First-principles data

| crystal | space group | system | functional | remark | result | measured |
|---|---|---|---|---|---|---|
| Hf4NO | Cmmm | on the lattice of Hf4CN | rev-vdW-DF2 | - | density of states N(E) averaged over approximately EF ± 0.2 eV 0.411 states/eV per atom | - |
| Nb4Co3Ir | I4/mmm | - | MACE-MPA-0 (machine-learned potential) | - | isotropic aggregate VS 2.419 km/s; Debye temperature derived from elastic moduli 330.8 K | - |
| Cl2CuK | I-42d | +1.5% biaxial strain in the (001) plane, other dimensions held | r²SCAN | - | static dielectric constant ε0 10.9 | - |
| BaSb2SnZn | Cmc21 | at 1 GPa | r²SCAN | - | density of states N(E) averaged over approximately EF ± 0.2 eV 0.093 states/eV per atom | - |
| In2Ga2P3Sb | Cmm2 | - | SG4 | doubtful: the gap is so narrow that the bands may be crossed or inverted | calculated band gap Eg 0.02 eV | - |
| Sn2OFBr | Cmme | +1.8% shear strain between [010] and [001] | HSE06 | - | calculated Eg^dir 2.670 eV | - |
| Al2Na2OSe3 | C2 | - | MACE-MPA-0+D3(BJ) (machine-learned potential) | - | atomic volume 21.3 Å³ per atom | - |
| CoPPd | P4/nmm | - | LDA (VWN) | - | density of states N(E) averaged over approximately EF ± 0.2 eV 0.262 states/eV per atom | - |
| B-O5Ta2 | - | - | r2SCAN+D3(BJ) | - | calculated band gap Eg 3.70 eV | O5Ta2 (phase not stated): band gap 4.0 eV |
| GaGdO3 | R-3c | - | LDA+U | - | largest local magnetic moment (spin contribution) 6.865 Bohr magnetons | - |
| AsCa2MgSb | Cmc21 | - | HSE06 | - | calculated band gap Eg 1.67 eV | - |
| K3SeTaTe3 | R3m | +1.6% uniaxial strain along [1-100] | revTPSS | - | calculated band gap Eg 1.47 eV | - |